DFT results

PBE+D3(BJ) predicts that antimony trisulfide in #166 (under +1.5% of biaxial strain in the (0001) plane) has a cell parameter a of 3.938 Å and a c-axis length of 26.75 Å.
DFT (r2SCAN) gives thorium oxysulfide in #129 a cell parameter a of 3.977 Å, a c-axis length of 6.772 Å, a calculated density of 8.685 g cm⁻³, an average nearest-neighbour interatomic distance of 2.595 Å and a shortest interatomic contact of 2.404 Å. Experimentally, it has a = 3.973, c = 6.733 Å (PbFCl type, single crystal) and a density of 8.78 g/cm³ (tetragonal).
DFT (PBEsol) gives BaAg2HfO4 in #12 a cell parameter a of 12.49 Å, a cell length b of 3.395 Å, a c-axis length of 6.712 Å, a calculated density of 7.030 g cm⁻³, an average nearest-neighbour interatomic distance of 2.101 Å and an average distance from Hf to its 6 nearest neighbors of 2.111 Å.
DFT (PBEsol) gives NaCrO2 in C2/m a cell parameter a of 5.045 Å, a cell length b of 2.981 Å and a c-axis length of 5.593 Å.
DFT (PBEsol) predicts that substitutional indium on the germanium site (In_{Ge}) (next to 4 Ge) in Ge3C in #156 (1 in 27) has a cell parameter a of 3.560 Å, a c-axis length of 6.254 Å, an average distance from the dopant site to its 4 nearest neighbors of 2.521 Å and a relative variation of the volume per atom of 0.479 %.
PBE+D3(BJ) predicts that As substituting for Se (site 1 of 2) in MoSSe in P-6m2 (1 in 12) has a cell parameter a of 3.216 Å, a c-axis length of 24.57 Å, an average distance from the dopant site to its 3 nearest neighbors of 2.538 Å and a relative variation of the volume per atom of -0.733 %.
PBE+D3(BJ) predicts that substitutional oxygen on the sulfur site (O_{S}) (site 3 of 3) in HfZrSe3S3 in #6 (1 in 12) has a cell parameter a of 5.262 Å, a cell length b of 3.620 Å, a c-axis length of 9.067 Å, an average distance from the dopant site to its 4 nearest neighbors of 2.464 Å and a relative variation of the volume per atom of -0.370 %.
DFT (PBEsol) predicts that Ti2AlC MAX phase has a cell parameter a of 3.040 Å and a c-axis length of 13.64 Å. When it is measured, a = 3.058, c = 13.649 Å (polycrystal).
DFT (r2SCAN) gives a substitutional gallium dopant (Ga_{C}) in lonsdaleite (carbon) in #194 (1 in 72) a cell parameter a of 2.524 Å, a c-axis length of 4.209 Å, an average distance from the dopant site to its 4 nearest neighbors of 1.797 Å and a relative variation of the volume per atom of 2.639 %.
DFT (PBE) predicts that NbMoGe2Si2 in #6 has a cell parameter a of 6.338 Å, a cell length b of 3.405 Å, a c-axis length of 8.759 Å and a β (conventional cell) of 90.07 deg.
DFT (PBEsol) gives substitutional tin on the titanium site (Sn_{Ti}) in Ti2AlN in #194 (1 in 16) a cell parameter a of 2.966 Å, a c-axis length of 13.79 Å, an average distance from the dopant site to its 3 nearest neighbors of 2.516 Å and a relative variation of the volume per atom of 2.038 %.
DFT (PBEsol) gives substitutional tin on the gallium site (Sn_{Ga}) in Cu2GaAlO4 in #164 (1 in 4) a cell parameter a of 2.953 Å, a c-axis length of 11.50 Å, an average distance from the dopant site to its 6 nearest neighbors of 2.081 Å and a relative variation of the volume per atom of 4.082 %.